We ran DFT (PBEsol) on SrCaCdTeO₆ [Cm, #8] and found that its hole mass (harmonic mean over directions) is 1.378 m_e.

When MgZn₂Ge₃As₆ [C2, #5] is calculated with optPBE-vdW, the volume is 24.6 Å³ per atom.

We ran DFT (PBEsol) on Rb2NbSeBr4Cl [I4mm] (remark: doubtful) and found that its mean electron mass is 1.18 electron masses.

When YGaO₂Se [P4mm, #99] is calculated with hybrid DFT (HSE06), the elastic constant C33 is 184.3 GPa, the elastic constant C44 is 38.49 GPa, the Poisson's ratio (Hill average) is 0.283, the longitudinal speed of sound in a polycrystal is 5.806 km/s, the transverse speed of sound in a polycrystal is 3.193 km/s and the elastic Debye temperature is 417.7 K.